DFT results

crystal  space group  system  functional  remark  result
MgNi3O4  Pm-3n  -  DFT-r2SCAN  -  density of states within about 0.4 eV of the Fermi energy 0.262 states/eV per atom
Pb7Si4C3  R3m, No. 160  -  BEEF-vdW  -  density of states within about 0.4 eV of the Fermi energy 0.315 states/eV per atom
HfSnPt2S8  P2/m, No. 10  -  vdW-DF3-opt1  -  density of states within about 0.4 eV of the Fermi energy 0.183 states/eV per atom
Ag2CuNTe4  P-42c, No. 112  -  DFT-r2SCAN  -  density of states within about 0.4 eV of the Fermi energy 0.456 states/eV per atom; energy relative to the ordered I-4 structure 7.620 meV atom⁻¹
FeSn2  Fddd  no spin  DFT-PBEsol  -  density of states within about 0.4 eV of the Fermi energy 1.030 states/eV per atom; ΔE relative to the FM-initialized calculation 72.90 meV per Fe atom
LiFeI4  P2/m, No. 10  collinear AFM, moments changing sign from one (100) plane to the next  rev-vdW-DF2  -  density of states within about 0.4 eV of the Fermi energy 0.887 states/eV per atom
Co6Al5Ga3  Pm  Pm order with 50% unlike pairs  r²SCAN+rVV10  -  density of states within about 0.4 eV of the Fermi energy 0.663 states/eV per atom
Pt4S5Te3  Pm, No. 6  applied [100]–[010] shear of +3%  DFT (LDA)  -  density of states within about 0.4 eV of the Fermi energy 0.296 states/eV per atom
Sc2In3Ga2N7  I4mm, No. 107  at 2 GPa  DFT-PBEsol  -  density of states within about 0.4 eV of the Fermi energy 0.082 states/eV per atom
LiZrIrSn  P42/mmc  -  DFT-PBEsol  -  density of states within about 0.4 eV of the Fermi energy 0.423 states/eV per atom; energy relative to the ordered F-43m structure 284.8 meV atom⁻¹
NbMoWPt2Si6  P1, No. 1  ordered, space group P1, 100% unlike pairs  DFT-r2SCAN  doubtful: the average over energy may be far from the value at the Fermi level itself, and can even change the other way  density of states within about 0.4 eV of the Fermi energy 0.437 states/eV per atom
Pt3In2  P63/mmc, No. 194  [1-100] axis strained by -3%, remaining dimensions unchanged  DFT-r2SCAN  doubtful  density of states within about 0.4 eV of the Fermi energy 0.204 states/eV per atom
Ni2MnFe  Pmm2, No. 25  -  mBEEF  -  density of states within about 0.4 eV of the Fermi energy 0.755 states/eV per atom; spin polarization around the Fermi energy -31.61 %; maximum atom-resolved spin moment 3.465 μB
V6AlGa  P-4m2, No. 115  -  MS-PBEl  -  density of states within about 0.4 eV of the Fermi energy 1.249 states/eV per atom; spin polarization around the Fermi energy -10.94 %; maximum atom-resolved spin moment 0.635 μB
Ti2TaNbCo12  P4/mmm, No. 123  under uniaxial strain of -1.6% in the [100] direction  DFT-PBEsol  -  density of states within about 0.4 eV of the Fermi energy 1.244 states/eV per atom; E(ε) − E(0) 2.141 meV atom⁻¹; uniaxial stress (tension positive) -3.648 GPa
Sn2VReS8  Imm2, No. 44  -  rVV10  -  density of states within about 0.4 eV of the Fermi energy 0.209 states/eV per atom
TaMo15  Pm-3m  +1.5% biaxial strain in the (001) plane  MS1  -  density of states within about 0.4 eV of the Fermi energy 0.578 states/eV per atom
Y3Ni4Pb4  Immm, No. 71  constrained to the Y3Ni4Ge4 lattice  DFT-PBEsol  -  density of states within about 0.4 eV of the Fermi energy 0.526 states/eV per atom
Hf3TaSe8  P-3m1, No. 164  -  DFT (LDA)  -  density of states within about 0.4 eV of the Fermi energy 0.261 states/eV per atom
Ni12AlP3  P4/mmm, No. 123  ε_biax = -1.6% in the (100) plane  r²SCAN+rVV10  -  density of states within about 0.4 eV of the Fermi energy 0.714 states/eV per atom
HfFe2Pd9  P4/mmm  +2% biaxial strain in the (110) plane, other dimensions held  DFT-r2SCAN  -  density of states within about 0.4 eV of the Fermi energy 0.634 states/eV per atom; spin polarization around the Fermi energy -31.00 %; maximum atom-resolved spin moment 3.581 μB
TaMo3S5Te3  P3m1, No. 156  -  HSE06+D3(BJ)  -  density of states within about 0.4 eV of the Fermi energy 0.164 states/eV per atom
Ti8Co3Cu  C222, No. 21  -  DFT-r2SCAN  -  density of states within about 0.4 eV of the Fermi energy 1.323 states/eV per atom
LaMn2Si2C  P4/mmm, No. 123  collinear AFM, moments changing sign from one (100) plane to the next  TM  -  density of states within about 0.4 eV of the Fermi energy 0.699 states/eV per atom; maximum atom-resolved spin moment 0.001 μB